At the scalar-relativistic MP2 level, an isolated pair of neutral Se and Sb atoms (lowest electronic state found, head-on collision, by centre-of-mass energy) (remark: not checked against measurements) shows a minimum internuclear distance at a collision energy of 1 eV of 1.873 angstrom, a minimum internuclear distance at a collision energy of 3 eV of 1.806 angstrom, a minimum internuclear distance at a collision energy of 10 eV of 1.652 angstrom, a minimum internuclear distance at a collision energy of 30 eV of 1.440 angstrom, a minimum internuclear distance at a collision energy of 100 eV of 1.158 angstrom and a minimum internuclear distance at a collision energy of 300 eV of 0.913 angstrom.
At the scalar-relativistic CCSD(T) level, an isolated system of one neutral nickel atom and one neutral selenium atom (lowest state found, impact parameter b = 0, vs. E_cm) (remark: not checked against measurements) shows a minimum internuclear distance at a collision energy of 3 eV of 1.561 angstrom, a minimum internuclear distance at a collision energy of 10 eV of 1.418 angstrom, a minimum internuclear distance at a collision energy of 30 eV of 1.228 angstrom and a minimum internuclear distance at a collision energy of 100 eV of 0.994 angstrom.
At the scalar-relativistic CCSD(T) level, an isolated system of one neutral carbon atom and one neutral antimony atom (lowest state found, impact parameter b = 0, vs. E_cm) (remark: not checked against measurements) shows a minimum internuclear distance at a collision energy of 1000 eV of 0.4299 angstrom and a minimum internuclear distance at a collision energy of 3000 eV of 0.2731 angstrom.
According to scalar-relativistic LDA, an isolated system of one neutral cobalt atom and one neutral lead atom (lowest state found, impact parameter b = 0, vs. E_cm) (remark: not checked against measurements) has a minimum internuclear distance at a collision energy of 300 eV of 0.895 angstrom, a minimum internuclear distance at a collision energy of 1000 eV of 0.663 angstrom and a minimum internuclear distance at a collision energy of 3000 eV of 0.4857 angstrom.
According to scalar-relativistic LDA, an isolated system of one neutral oxygen atom and one neutral chromium atom (lowest state found, impact parameter b = 0, vs. E_cm) (remark: not checked against measurements) has a minimum internuclear distance at a collision energy of 1000 eV of 0.3676 angstrom and a minimum internuclear distance at a collision energy of 3000 eV of 0.2281 angstrom.
According to scalar-relativistic CCSD(T), an isolated pair of neutral Li and Pt atoms (lowest electronic state found, head-on collision, by centre-of-mass energy) (remark: not checked against measurements; lacks spin-orbit coupling, which matters here) has a minimum internuclear distance at a collision energy of 1 eV of 1.504 angstrom, a minimum internuclear distance at a collision energy of 3 eV of 1.388 angstrom, a minimum internuclear distance at a collision energy of 10 eV of 1.188 angstrom, a minimum internuclear distance at a collision energy of 30 eV of 0.977 angstrom and a minimum internuclear distance at a collision energy of 100 eV of 0.740 angstrom.
At the scalar-relativistic MP2 level, an isolated system of one neutral nickel atom and one neutral barium atom (lowest state found, impact parameter b = 0, vs. E_cm) (remark: not checked against measurements) shows a minimum internuclear distance at a collision energy of 30 eV of 1.316 angstrom, a minimum internuclear distance at a collision energy of 100 eV of 1.078 angstrom, a minimum internuclear distance at a collision energy of 300 eV of 0.865 angstrom, a minimum internuclear distance at a collision energy of 1000 eV of 0.636 angstrom and a minimum internuclear distance at a collision energy of 3000 eV of 0.4557 angstrom.
At the scalar-relativistic Hartree-Fock level, an isolated pair of neutral He and Os atoms (lowest electronic state found, head-on collision, by centre-of-mass energy) (remark: not checked against measurements; lacks spin-orbit coupling, which matters here) shows a minimum internuclear distance at a collision energy of 1 eV of 2.002 angstrom, a minimum internuclear distance at a collision energy of 3 eV of 1.520 angstrom, a minimum internuclear distance at a collision energy of 10 eV of 1.151 angstrom, a minimum internuclear distance at a collision energy of 30 eV of 0.911 angstrom and a minimum internuclear distance at a collision energy of 100 eV of 0.667 angstrom.
According to scalar-relativistic LDA, an isolated system of one neutral technetium atom and one neutral cadmium atom (lowest state found, impact parameter b = 0, vs. E_cm) (remark: not checked against measurements) has a minimum internuclear distance at a collision energy of 1 eV of 2.100 angstrom, a minimum internuclear distance at a collision energy of 3 eV of 1.947 angstrom, a minimum internuclear distance at a collision energy of 10 eV of 1.723 angstrom, a minimum internuclear distance at a collision energy of 30 eV of 1.471 angstrom, a minimum internuclear distance at a collision energy of 100 eV of 1.177 angstrom and a minimum internuclear distance at a collision energy of 300 eV of 0.929 angstrom.
At the scalar-relativistic MP2 level, an isolated system of one neutral titanium atom and one neutral tellurium atom (lowest state found, impact parameter b = 0, vs. E_cm) (remark: not checked against measurements) shows a minimum internuclear distance at a collision energy of 1 eV of 1.900 angstrom, a minimum internuclear distance at a collision energy of 3 eV of 1.825 angstrom, a minimum internuclear distance at a collision energy of 10 eV of 1.658 angstrom, a minimum internuclear distance at a collision energy of 100 eV of 1.137 angstrom, a minimum internuclear distance at a collision energy of 300 eV of 0.862 angstrom and a minimum internuclear distance at a collision energy of 1000 eV of 0.611 angstrom.
According to scalar-relativistic LDA, an isolated system of one neutral boron atom and one neutral tungsten atom (lowest state found, impact parameter b = 0, vs. E_cm) (remark: not checked against measurements; lacks spin-orbit coupling, which matters here) has a minimum internuclear distance at a collision energy of 1 eV of 1.392 angstrom, a minimum internuclear distance at a collision energy of 3 eV of 1.338 angstrom, a minimum internuclear distance at a collision energy of 10 eV of 1.216 angstrom, a minimum internuclear distance at a collision energy of 30 eV of 1.036 angstrom, a minimum internuclear distance at a collision energy of 100 eV of 0.814 angstrom and a minimum internuclear distance at a collision energy of 300 eV of 0.611 angstrom.
At the scalar-relativistic LDA level, an isolated system of one neutral vanadium atom and one neutral mercury atom (lowest state found, impact parameter b = 0, vs. E_cm) (remark: not checked against measurements) shows a minimum internuclear distance at a collision energy of 1 eV of 2.067 angstrom, a minimum internuclear distance at a collision energy of 3 eV of 1.906 angstrom, a minimum internuclear distance at a collision energy of 10 eV of 1.662 angstrom, a minimum internuclear distance at a collision energy of 30 eV of 1.406 angstrom, a minimum internuclear distance at a collision energy of 100 eV of 1.117 angstrom and a minimum internuclear distance at a collision energy of 300 eV of 0.875 angstrom.